{"compound": "ordered In2S1.5Se1.5", "space_group": "P2/m", "system": "-1.5% biaxial strain parallel to (001)", "method": "r2SCAN+D3(BJ)", "longest distance from In to its first shell of neighbours [Å]": 2.887, "strain normal to the (001) plane [%]": 1.132}